{"formula": "MgSbSeSI", "sg": "C2/m", "xc": "PBEsol", "ΔHf [eV/atom]": -0.81}
{"formula": "PtSnS2Te2", "sg": "P3m1", "xc": "optPBE-vdW", "ΔHf [eV/atom]": -0.40}
{"formula": "trigonal Na3IF2", "sg": "P-3m1", "xc": "PET-MAD-S 1.6 (machine-learned potential)", "ΔHf [eV/atom]": -2.32}
{"formula": "SnSi13", "sg": "R3m", "xc": "rVV10", "remark": "doubtful: it includes the strain energy of another functional's geometry", "ΔHf [eV/atom]": 0.06}
{"formula": "BaCa3S4", "sg": "Cmmm", "xc": "PBEsol", "ΔHf [eV/atom]": -2.15}
{"formula": "cubic ordered Hf0.5Zr0.5W2", "sg": "F-43m", "xc": "r2SCAN", "ΔHf [eV/atom]": -0.15}
{"formula": "Cu2AgAl3S6", "sg": "C2", "xc": "r2SCAN+D3(BJ)-ATM", "remark": "doubtful: it includes the strain energy of another functional's geometry", "ΔHf [eV/atom]": -0.97}
{"formula": "hexagonal V6Ge2P", "sg": "P-62m", "xc": "TPSS", "remark": "doubtful: it includes the strain energy of another functional's geometry", "ΔHf [eV/atom]": -0.53}
{"formula": "K2MnCl5Br", "sg": "I4mm", "xc": "SCAN+rVV10", "remark": "doubtful: it includes the strain energy of another functional's geometry", "ΔHf [eV/atom]": -1.72}
{"formula": "Cs2K2AuCl3", "sg": "P4/mmm", "xc": "LDA", "ΔHf [eV/atom]": -1.57}
{"formula": "SrCaTe2", "sg": "P4/mmm", "xc": "LDA", "ΔHf [eV/atom]": -1.71}
{"formula": "MoTaNb2W4", "sg": "C2/m", "xc": "r2SCAN", "ΔHf [eV/atom]": -0.08}